Simulation summary

La2TaN3O in Immm | HSE06 hybrid DFT (remark: doubtful) | effective mass of electrons 0.29 m0
ZnN6 in C2, -3% biaxial strain in the (001) plane, other dimensions held | r2SCAN meta-GGA (remark: doubtful) | effective mass of electrons 0.96 m0
alpha-SnSe in Pnma, +3.6% shear strain between [100] and [010] | DFT-LDA | effective mass of electrons 0.10 m0
C2N2S in Pbca | DFT-LDA | effective mass of electrons 1.63 m0
CS2 in P42/mnm | HSE06+D3 | effective mass of electrons 1.54 m0
ordered Al0.5Ga0.5Te in Cm | mBJ (remark: doubtful) | effective mass of electrons 0.33 m0
CaPbHgO2Cl2 in Cm | AM05 | effective mass of electrons 0.65 m0
C6H4BCl3N2Se in C2/m, at 3 GPa | TASK | effective mass of electrons 2.43 m0
ordered Mg0.25Hg0.5Zn0.25Te in Pmm2, -3% uniaxial strain along [001] | r2SCAN meta-GGA | effective mass of electrons 0.07 m0
Li4Sr4Bi3Sb in I4mm, -0.75% uniaxial strain along [100] | HSE06 hybrid DFT (remark: doubtful) | effective mass of electrons 0.20 m0
C2H12Ga2N2 in P2_1/c, +2.25% shear strain between [001] and [010] | rMS-RPBEl | effective mass of electrons 1.08 m0
3R-molybdenum diselenide, -1% uniaxial strain along [0001] | vdW-DF-cx | effective mass of electrons 0.60 m0 [experiment: MoSe2 (P63/mmc): electron mass = 0.8 m_e (monolayer)]
Ba4Cu2S5O in C2/m | GGA-PBEsol | effective mass of electrons 0.34 m0
gallium niobate in C2/m, +4.5% biaxial strain in the (001) plane, other dimensions held | GGA-PBEsol (remark: doubtful) | effective mass of electrons 1.33 m0
B7N4P3 in I-4m2 | GGA-PBEsol | effective mass of electrons 0.32 m0
La2ScAlO6 in I4/m | r2SCAN meta-GGA | effective mass of electrons 0.68 m0
NaScSe2 in P3m1 | GGA-PBEsol | effective mass of electrons 0.99 m0
Fr3Na2AgSbP in R3m | GGA-PBEsol | effective mass of electrons 0.13 m0
Rb3SbF6 in R3, +1% biaxial strain in the (0001) plane | PBEsol+D3(BJ) (remark: doubtful) | effective mass of electrons 2.03 m0
C8H16N2O8S2 in P-1 | rVV10 (remark: doubtful) | effective mass of electrons 3.70 m0
Rb2Sb2OSe3 in P1 | r2SCAN meta-GGA (remark: doubtful) | effective mass of electrons 0.91 m0
Al2Se3S2 in Cm, +1% uniaxial strain along [010] | optB88-vdW | effective mass of electrons 0.62 m0
InAl3STe5 in Cm | HSE06 hybrid DFT | effective mass of electrons 0.31 m0
InAl5Sb6 in Pm, -0.5% biaxial strain in the (001) plane | GGA-PBEsol (remark: doubtful: the result may have an error that comes from the set-up or the analysis) | effective mass of electrons 0.15 m0